Calculated properties

Q: What does r2SCAN meta-GGA give for a film of crystalline MoNbC2 on amorphous Al2O3, with 2 O/nm² at the interface (remark: a learned potential made the glass; this method failed its lab check)?
A: The gate electrode EWF is 5.551 eV.

Q: What does r2SCAN+rVV10 give for an IrO2(110)/TaB(010) stack?
A: The work of separation is 5.78 J m⁻², the d_min (film–substrate) is 2.15 Å and the contact potential V_c is 1.69 eV.

Task: estimate the r2SCAN+rVV10 result for a LaSe(100)/Bi12SiO20(100) stack.
Answer: d_min (film–substrate) 2.12 Å and interfacial dipole energy -1.26 eV

Q: What does r2SCAN meta-GGA give for Sb substituting for Si at the sevenfold-coordinated CoSi2(001)/Si(001) interface (0.84×10¹⁴ per cm²) (remark: a nearly equal site gives another shift; the contact is strongly strained; the reference site may not be converged; an idealized interface; this method failed its lab check)?
A: The interface segregation energy E_seg with respect to bulk Si is -0.50 eV and the energy of segregation to the interface from within CoSi2 is -0.90 eV.

Q: What does HSE06 hybrid DFT give for ZnTe(100) grown on CdSnAs2(100), coincidence cell 3 (remark: not checked against measurements)?
A: The VBO (ZnTe − CdSnAs2) is -0.50 eV and the CBO (ZnTe − CdSnAs2) is 1.35 eV.

Q: What does r2SCAN+rVV10 give for Nb(110) in contact with MoO2(010)?
A: The interfacial separation is 1.04 Å.

Q: What does r2SCAN+rVV10 with HSE06 band edges give for R-3m RbDyS2(11-20) on P4/nmm SnO(001) (remark: 4f levels left out)?
A: The VBO (RbDyS2 − SnO) is -1.18 eV and the CBO (RbDyS2 − SnO) is 1.72 eV.

Q: What does r2SCAN+rVV10 with dielectric-dependent hybrid r2SCAN band edges give for ZnGeAs2(101) grown on MgSiAs2(101), coincidence cell 2 (remark: not checked against measurements)?
A: The VBO (ZnGeAs2 − MgSiAs2) is 0.76 eV and the CBO (ZnGeAs2 − MgSiAs2) is -0.24 eV.